r²SCAN on HSE06 geometries gives a defect pair of substitutional F on the O site and substitutional Nb on the Hf site in monoclinic HfO<sub>2</sub> (charge 0, spin 1, on the O site with 3 Hf at a mean 2.08 Å, about C1 symmetry, nucleus: Nb with 6 O at 2.09 to 2.27 Å and 1 F at 2.22 Å, part of the defect and with the most spin) (remark: not checked against measurements) a quadrupole coupling eQVzz/h of ⁹³Nb of -45.7 MHz.
r²SCAN on HSE06 geometries predicts that Ga on Zr's site next to Nb on Zr's site in monoclinic ZrO2 (P21/c) (charge +1, spin 1/2, about C1 symmetry, nucleus: Nb with 7 O at 1.93 to 2.31 Å, part of the defect, 4.1 Å from the atom with the most spin) (remark: not checked against measurements; a lower, rearranged state exists) has a quadrupole coupling eQVzz/h of ⁹³Nb of -86.0 MHz.